Computed values

Q: What does SevenNet-0 (machine-learned potential) give for Lu₄ZrAg₅ (P4/mmm, No. 123) (under +5.4% shear between [001] and [110])?
A: The E(ε) − E(0) is 4.718 meV/atom and the shearing stress is 1.254 GPa.

Q: What does DFT-PBEsol give for Ag₃NbS₃Se (R3m, No. 160)?
A: The average electron effective mass is 1.29 m_e.

Q: What does DFT-r2SCAN give for Nb₂Ni₃ (I4/mmm, No. 139)?
A: The mass per unit volume is 8.883 g/cm3, the average distance from each atom to its closest neighbor is 2.590 Å, the lattice constant a is 3.143 Å, the unit-cell parameter c is 13.70 Å and the average nearest-neighbor distance at the 14-coordinate Ni site is 2.774 Å.

Task: estimate the DFT-PBEsol result for CsAsCl₆ (F4̄3m, No. 216) (remark: without LO-TO splitting).
Answer: highest-frequency Γ mode without LO–TO splitting 325 cm-1

Task: estimate the TM result for CuBC₄N₄ (copper(I) tetracyanoborate) (P4̄3m, No. 215) (-1% biaxial strain parallel to (110)).
Answer: calculated bandgap energy 3.28 eV

Task: estimate the DFT (LDA) result for VMnGaC (P6₃mc, No. 186).
Answer: atomic volume 10.9 Å³/atom

Task: estimate the DFT-HSE06 result for Co₃N₂ (I4/mmm, No. 139).
Answer: largest single-site spin moment (m_max) 1.300 μ_B

Q: What does r2SCAN+SOC give for HfPd₈ (I4/mmm, No. 139)?
A: The calculated bandgap energy is 0.00 eV.

Task: estimate the DFT-r2SCAN result for PtCu₂Al₄ (C2/m, No. 12) (in the CoCu₂Al₄ lattice).
Answer: DOS within ~0.2 eV of EF 0.357 states/eV per atom

Task: estimate the SevenNet-0 (machine-learned potential) result for Ta₆MoCo₅ (Immm, No. 71) (remark: not the ground state).
Answer: lowest Γ-point phonon frequency excluding acoustic modes (imaginary reported as negative) -125.1 cm-1

Task: estimate the DFT-r2SCAN result for Ag₃Cl₅ (C2/m, No. 12) (under uniaxial strain of +2% in the [010] direction).
Answer: atomic volume 24.6 Å³/atom

Q: What does DFT-PBEsol give for Al₆BSb₇ (R3m, No. 160)?
A: The DOS within ~0.4 eV of EF is 0.064 states/eV per atom.

Task: estimate the DFT-r2SCAN result for Ti₃Ni₂Cu₂Al (Pmm2, No. 25).
Answer: DOS within ~0.2 eV of EF 0.865 states/eV per atom

Q: What does PET-OMAD-S (machine-learned potential) give for monteponite (cadmium(II) oxide) (under uniaxial strain of +1.5% in the [001] direction)?
A: The E(ε) − E(0) is 1.145 meV/atom and the longitudinal stress in uniaxial tension (+) or compression (−) is 1.850 GPa.

Task: estimate the DFT-PBEsol result for Sn₆Se₅S (P6̄2m, No. 189) (in the Pb₆Se₅S lattice).
Answer: calculated bandgap energy 0.00 eV

Task: estimate the DFT (LDA) result for Ca2HgO3 (P-3m1).
Answer: average electron effective mass 0.36 m_e